DFT results

crystal	case	theory	result
second transition structure for H₂O₂ oxidation of the Ga-P bond in water, Ga(OH)₂(H₂O)-PH₂ cluster representing GaP	2 further explicit waters, etchant at 1 mol/L, multistep oxidation; at this point: 2 H transfers	B3LYP-D4/C-PCM	Ga-P distance (bond to the leaving group) 2.369 Å; magnitude of the imaginary frequency 1160 cm-1
second transition state in the aqueous oxidation of the Ga-P bond of Ga(OH)2(H2O)-PH2 (a cluster model of GaP) by H2O2 with H3O⁺	3 further explicit waters, etchant at 1 mol/L, its parts already together, multistep oxidation; at this point: Ga-O forms and 2 H transfers	B3LYP-D4/C-PCM	Ga-P distance (bond to the leaving group) 2.610 Å; magnitude of the imaginary frequency 411 cm-1; Ga-O distance (forming bond) 2.093 Å; angle between the forming bond and the bond to the leaving group 176 degrees